| compound | system | theory | remark | binding energy to the surface (negative if bound) [eV] |
|---|---|---|---|---|
| NO/a-SiO2 with 4.1 surface Si-CH3 groups per nm² | coverage 0.69 per nm², intact | r²SCAN+rVV10 in VASP | not checked against measurements; one small patch, and a learned potential made the glass; at best metastable, as a reacted form is lower in r2SCAN+rVV10 | -0.25 |